r2SCAN+rVV10 gives the reaction O-Y(MeCp)2* + H2O → O-Y(MeCp)(OH)* + MeCpH (co-reactant's ligand exchange; following O-H* + Y(MeCp)3 → O-Y(MeCp)2* + MeCpH; the grafted Y is bonded to one O and one OH of the surface) on hydroxylated cubic bixbyite Y2O3(111) with 3.1 bridging OH groups per nm² (periodic surface cell, 1.94 nm²) an Y-O internuclear distance across the new bond in the optimized product structure of 2.04 Å.